DFT results

[r2SCAN+rVV10] Ca15Mg6Sb4As2S12(13-5) in C2/m, #12: surface energy = 0.7 J/m2
[GGA-PBEsol] Ta2ReB2 in Pmmn, #59: shear modulus = 206 GPa, Young's modulus of elasticity = 510 GPa
[r2SCAN+rVV10] Mg2MnN2 in C2/m: largest site-resolved magnetic moment = 2.93 μ_B, saturation magnetization = 0.00 T, E(lowest non-FM order) − E(FM) = -186 meV per magnetic atom
[r2SCAN meta-GGA] HfTa2Co2CuInSn2 in Imm2: shear modulus = 85 GPa, Young's modulus of elasticity = 215 GPa
[r2SCAN meta-GGA] Ti2Os(105) in I4/mmm, #139: WF = 4.2 eV
[r2SCAN+U] NaMn2V2(PO4)3 in C2/c: heat of formation = -2.5 eV per atom
[r2SCAN+rVV10] NaGaAlAsTe2(001) in Pmm2, #25: surface energy = 0.3 J/m2
[r2SCAN+rVV10] GdIn13Se21 in P3, #143 (remark: the magnetic order is undecided): largest site-resolved magnetic moment = 6.98 μ_B, saturation magnetization = 0.08 T, E(lowest non-FM order) − E(FM) = 0.0 meV per magnetic atom
[r2SCAN+rVV10] NaSiB3O7 in P21, #4: V/N = 9 Å³/atom
[HSE06 hybrid DFT] orthorhombic scandium tungstate: calculated E_g^dir = 5.87 eV, calculated fundamental gap including spin–orbit effects = 5.76 eV
[r2SCAN meta-GGA] Sr2CO4 in Pnma, #62: V/N = 12 Å³/atom
[r2SCAN meta-GGA] ZrNiSn in P-62m: bulk modulus K = 140 GPa